First-principles data

crystal & space group & theory & atomisation energy per atom calculated with AFQMC [eV atom⁻¹] & fraction of the cohesive energy due to electron correlation [%] \\
\hline
Ge2O3(TeO3) & P31m & AFQMC on cohesion (with the RPA's size correction) & 4.46 & 54 \\